DFT results

Within PBEsol on HSE06 geometries, O(N)-Si(Al) in 2H-AlN (charge +1, spin 1/2, about Cs symmetry, nucleus: Al with 4 N at 1.87 to 1.90 Å, 6.38 Å from the atom with the most spin, mean of 2 alike) (remark: this charge is never the stable one) is found to have a quadrupole coupling eQVzz/h of ²⁷Al of 2.04 MHz and a net spin on the atom (in its Voronoi cell) of 0.002 electrons.

Hf(Al)-H(i) in theta-Al2O3 (C2/m) (charge -1, spin 1/2, on the Al site with 6 O at a mean 1.93 Å, about Cs symmetry, nucleus: Al with 4 O at 1.77 to 1.86 Å, 2.88 Å from the atom with the most spin) was studied in r2SCAN on HSE06 geometries, where its quadrupole coupling eQVzz/h of ²⁷Al equals -4.51 MHz and its net spin on the atom (in its Voronoi cell) equals 0.201 electrons.